Calculated properties

Calculations on the etch step (*O)3Si(OSi(CH3)3) + HF(g) → (*O)3SiF + Si(CH3)3(OH)(g) (HF replacing OSi(CH3)3) on amorphous SiO2 with 2.1 OSiMe3 and 2.1 OH per nm² (at the Si that starts bonded to O at 1.59, O at 1.61, O at 1.65 and O at 1.65 Å, whose 1.59 Å bond breaks, 1.45 nm² cell) with transition-state theory on RPBE//r²SCAN+rVV10 (remark: r2SCAN+rVV10 missed its lab check on barriers; one patch of a glass that a learned potential made; one site of one small amorphous model) yield a log10 of the forward rate per vacant site (s⁻¹) from the gas at a reactant partial pressure of 1 Torr and 25 °C of -14.8, a log10 of the forward rate per vacant site (s⁻¹) from the gas at a reactant partial pressure of 1 Torr and 250 °C of -7.3 and a log10 of the forward rate per vacant site (s⁻¹) from the gas at a reactant partial pressure of 1 Torr and 600 °C of -3.3.
Calculations on the reaction SiH2Cl2(g) → SiHCl2* + H* (dissociative adsorption) at the two atoms of one dimer (bare Ge and bare Ge) on clean, fully strained Si₀.₅Ge₀.₅(001)-2×1, lattice-matched in plane to Si (strain −2.0%) (surface supercell of 2.36 nm²) with transition-state theory on r²SCAN+rVV10 (remark: this method missed its lab check on barriers; one random arrangement of the alloy) yield a log10 of the rate in s⁻¹ per unoccupied site for gas-phase reactant at 1 Torr crossing the barrier at 400 °C of -0.2, a log10 of the rate in s⁻¹ per unoccupied site for gas-phase reactant at 1 Torr crossing the barrier at 600 °C of 0.2, a log10 of the rate in s⁻¹ per unoccupied site for gas-phase reactant at 1 Torr crossing the barrier at 800 °C of 0.5, a log10 of the rate in s⁻¹ per unoccupied site for gas-phase reactant at 1 Torr crossing the barrier at 1000 °C of 0.7, a log10 of the rate constant in s⁻¹ from the adsorbed state at 400 °C of 8.0 and a log10 of the rate constant in s⁻¹ from the adsorbed state at 600 °C of 8.8.
Calculations on the reaction GeH2(g) + H* → GeH3* (insertion in a surface bond) at a surface Si atom that is rebonded to a step on hydrogen-passivated silicon (001) 2×1 surface having SB steps with rebonded edge atoms (surface supercell of 4.73 nm²) with transition-state theory on RPBE//r²SCAN+rVV10 (remark: not checked against measurements) yield a log10 of the rate in s⁻¹ per unoccupied site for gas-phase reactant at 1 Torr crossing the barrier at 600 °C of 3.5, a log10 of the rate in s⁻¹ per unoccupied site for gas-phase reactant at 1 Torr crossing the barrier at 800 °C of 3.4, a log10 of the rate in s⁻¹ per unoccupied site for gas-phase reactant at 1 Torr crossing the barrier at 1000 °C of 3.3, a log10 of the rate constant in s⁻¹ from the adsorbed state at 400 °C of 12.2, a log10 of the rate constant in s⁻¹ from the adsorbed state at 600 °C of 12.3 and a log10 of the rate constant in s⁻¹ from the adsorbed state at 800 °C of 12.4.
Calculations on the reaction Ge-H* + AlMe3 → Ge-AlMe2* + CH4 (ligand exchange on a hydrogen-ended surface) on H-terminated Ge(100)-(2×1) with one H per dimer atom (surface supercell of 1.28 nm²) with transition-state theory on HSE06-D3(BJ)//r²SCAN+rVV10 (remark: not checked against measurements) yield a log10 of the rate in s⁻¹ per unoccupied site for gas-phase reactant at 1 Torr crossing the barrier at 100 °C of -2.1, a log10 of the rate in s⁻¹ per unoccupied site for gas-phase reactant at 1 Torr crossing the barrier at 200 °C of -1.5, a log10 of the rate in s⁻¹ per unoccupied site for gas-phase reactant at 1 Torr crossing the barrier at 300 °C of -1.1, a log10 of the rate in s⁻¹ per unoccupied site for gas-phase reactant at 1 Torr crossing the barrier at 400 °C of -0.9, a log10 of the rate constant in s⁻¹ from the adsorbed state at 100 °C of 1.8 and a log10 of the rate constant in s⁻¹ from the adsorbed state at 200 °C of 4.2.
Calculations on the etch step (*N)2(*NH)Si(NH2) + H2O(g) → (*N)(*NH)Si(NH2)(OH) + *NH (H2O breaking the Si-N back bond (to *N)) on β-Si₃N₄(0001) surface with 6.0 NH₂ and 6.0 NH groups per nm² (cell area 1.50 nm²) with transition-state theory on rev-vdW-DF2//r²SCAN+rVV10 (remark: r2SCAN+rVV10 missed its lab check on barriers; the saddle may be that of another motion) yield a base-10 logarithm of the forward rate per unoccupied site in s⁻¹, from the gas at 1 Torr, 25 °C of -28.9, a base-10 logarithm of the forward rate per unoccupied site in s⁻¹, from the gas at 1 Torr, 250 °C of -16.1, a base-10 logarithm of the forward rate per unoccupied site in s⁻¹, from the gas at 1 Torr, 600 °C of -9.1, a log10 of the rate constant (s⁻¹) from the adsorbed state at 25 °C of -24.9, a log10 of the rate constant (s⁻¹) from the adsorbed state at 250 °C of -9.4 and a log10 of the rate constant (s⁻¹) from the adsorbed state at 600 °C of -1.2.